Computed values

When monoclinic La-Pt-In compound La4Pt2In5 (space group No. 10) is calculated with r²SCAN, the Bader partial charge averaged over La sites is 1.42 e, the Bader partial charge averaged over Pt sites is -1.46 e and the Bader partial charge averaged over In sites is -0.55 e.
We ran HSE on monoclinic lutetium molybdate (space group No. 15) and found that its calculated smallest direct gap is 4.59 eV and its calculated E_gap with SO coupling is 4.54 eV.
When tetragonal Mg-Rh-Sn compound MgRhSn4 (space group No. 140) is calculated with r²SCAN, the interband ε_2 at 3 eV is 21 and the interband ε_2 at 5 eV is 7.8.
We ran r²SCAN on monoclinic Zn-Ga-Al compound ZnGa5Al4 (space group No. 12) and found that its ħω_p (intraband, unscreened) is 8.46 eV, its lowest unscreened intraband plasma energy over electric-field directions is 7.44 eV, its lowest volume plasmon energy E_p is 14.13 eV, its −ε_1/ε_2 at 633 nm is 1.0, its solar absorptance at zero transmittance is 16 % and its visible light transmittance of a 10 nm film is 8 %.
We ran r²SCAN+U+rVV10 on monoclinic Cu3PdBr8 (copper palladium bromide) (space group No. 12) and found that its avg. Bader vol. (Cu) is 12.5 Å³, its avg. Bader vol. (Pd) is 18.1 Å³ and its avg. Bader vol. (Br) is 31.6 Å³.
We ran r²SCAN+rVV10 on tetragonal SrSnTe2 (strontium tin telluride) (space group No. 123) and found that its energy offset between the first and second valence bands is 1.34 eV.
When monoclinic SrCoTaO5 (strontium cobalt tantalum oxide) (space group No. 15) is calculated with r²SCAN+U, the hole effective mass at 3° from the normal to the bc plane is 2.6 m_e, the effective hole mass along a direction tilted 3° from the c axis is 12 m_e and the effective mass of holes in the b direction is 17 m_e.
We ran r²SCAN+rVV10 on tetragonal AmScSb (americium scandium antimonide) (space group No. 129) and found that its magnetic moment at the Am site is 6.78 μB, its magnetic moment at the Sc site is 0.79 μB and its magnetic moment at the Sb site is -0.08 μB.
When trigonal CsYVBr6 (cesium yttrium vanadium bromide) (space group No. 149) is calculated with r²SCAN+U+rVV10, the avg. Bader vol. (Cs) is 39.4 Å³, the avg. Bader vol. (Y) is 14.7 Å³, the avg. Bader vol. (V) is 12.4 Å³ and the avg. Bader vol. (Br) is 39.6 Å³.
We ran r²SCAN on cubic La-Ir compound La4Ir3 (space group No. 220) and found that its La 5d projected DOS at the Fermi level (states/eV per La atom) is 0.64, its La 4f projected DOS at the Fermi level (states/eV per La atom) is 0.067 and its Ir 5d projected DOS at the Fermi level (states/eV per Ir atom) is 0.23.
We ran r²SCAN+rVV10 on monoclinic Pb2CdO2F2 (space group No. 12) and found that its m*_DOS,h is 5.8 m_e, its N_V (300 K) is 3.5e+20 cm^-3 and its energy offset between the first and second valence bands is 0.74 eV.
We ran r²SCAN on tetragonal Eu-Mg-Ag compound EuMgAg5 (space group No. 119) and found that its Eu 5d orbital occupancy per atom is 1.9, its DOS-weighted average of E − E_F over occupied Eu 5d states is -2.70 eV, its Eu 4f orbital occupancy per atom is 6.9, its DOS-weighted average of E − E_F over occupied Eu 4f states is -0.35 eV, its Ag 4d orbital occupancy per atom is 9.8 and its DOS-weighted average of E − E_F over occupied Ag 4d states is -4.97 eV.
When iridium-193 Mössbauer spectra of monoclinic CaYIrGe2 (calcium yttrium iridium germanide) (space group No. 12) is calculated with r²SCAN, the δ_IS (Ir, rel. to Ir metal) is 0.35 mm/s.
We ran r²SCAN+rVV10 on PCl5 (space group C2/m) and found that its 46 component of the elastic stiffness tensor in Voigt notation is 3.5 GPa.
We ran r²SCAN on K2InGaF6 (space group R-3) and found that its K 3p orbital occupancy per atom is 6.0, its VBM-referenced center of mass of the occupied K 3p partial DOS is -12.32 eV, its In 5s orbital occupancy per atom is 1.8, its VBM-referenced center of mass of the occupied In 5s partial DOS is -1.26 eV, its In 5p orbital occupancy per atom is 0.4 and its VBM-referenced center of mass of the occupied In 5p partial DOS is -4.23 eV.
We ran r²SCAN on orthorhombic Cu2C2N3H2Cl2 (space group No. 74) and found that its density of states at the Fermi energy is 0.057 per eV per atom.